DFT results

| Formula | Space group | Method | Se–neighbour distance averaged over the 2 closest atoms [Å] |
|---|---|---|---|
| monoclinic Ga2Se3 | - | DFT (PBE) | 2.458 |
| ordered SnSe1.75S0.25 | P1 | DFT (PBEsol) | 2.550 |